Calculated properties

| Formula | Symmetry | Method | Formation energy from the elements [eV atom⁻¹] |
|---|---|---|---|
| BaNi3V2O8(OH)2 | R-3m | r2SCAN+U | -2.01 |
| Mn3Pd5 | Cmmm | r2SCAN | -0.48 |